{"compound": "removal of one hydrogen atom from an isolated InH2(AsH3) molecule to leave InH(AsH3)", "method": "ωB97M-V//ωB97X-D3(BJ)", "remark": "not checked against measurements", "bond dissociation energy at 0 K [eV]": 1.55}